GaAl3Te6 (P-1)
functional: r²SCAN
calculated energy band gap: 1.66 eV

In3TeSe2 (P63cm)
functional: HSE06
calculated energy band gap: 0.91 eV

LiSrCaMg2ScN4 (P21/m)
functional: HSE06
calculated energy band gap: 3.39 eV

AlGa11O18 (Cm)
functional: HSE06
calculated energy band gap: 4.42 eV

CuGaGeNi3 (P-6m2)
functional: r²SCAN
calculated energy band gap: 0.00 eV

calcium arsenate (Ca3(AsO4)2) (R-3m)
functional: r²SCAN
calculated energy band gap: 5.03 eV

InHf2NS2 (R-3m)
functional: r²SCAN
calculated energy band gap: 0.00 eV

indium monoselenide (InSe) (P-3m1)
functional: HSE06
calculated energy band gap: 0.99 eV
observed: InSe (rhombohedral, R3m): band gap 1.32 eV (indirect)

copper(II) iodate (Cu(IO3)2) (P2_1)
functional: r²SCAN+U
calculated energy band gap: 2.26 eV

Ca23KO32TaZr3 (Cm)
functional: r²SCAN0
calculated energy band gap: 6.53 eV

BaKO6ScW (F-43m)
functional: TASK
calculated energy band gap: 3.23 eV

Na2O6Sr2 (I2_13)
functional: HSE06
calculated energy band gap: 5.13 eV

I3LiZn (P1)
functional: DD-RSH-CAM with spin-orbit coupling
calculated energy band gap: 4.36 eV

CaFe4Si2 (P4_2/mnm), no spin
functional: r²SCAN
calculated energy band gap: 0.00 eV

HfO4W (P2_1/c)
functional: SCAN
calculated energy band gap: 0.00 eV

monoclinic aluminum niobate
functional: HSE06
calculated energy band gap: 5.12 eV

chalcopyrite BeSiAs2 (I-42d)
functional: HSE06 with spin-orbit coupling
calculated energy band gap: 1.55 eV

AsCs3O3 (P2_13)
functional: HSE06
calculated energy band gap: 4.38 eV

(H3O)8NiSn3Cl24·32H2O (P-1)
functional: HSE06
calculated energy band gap: 1.62 eV

As2STe2 (R-3m)
functional: optB86b-vdW
calculated energy band gap: 0.52 eV

tin telluride (SnTe) (I4/m)
functional: r²SCANh
calculated energy band gap: 1.11 eV
observed: SnTe (NaCl type, Fm-3m): band gap 0.18 eV (300 K)

PdTi8As4Te8 (R3m)
functional: r²SCAN
calculated energy band gap: 0.00 eV

Mg3N3Sc (P6_3/mmc)
functional: HSE06
calculated energy band gap: 3.13 eV

Lu3O7Ta (P-1)
functional: r²SCAN
calculated energy band gap: 3.80 eV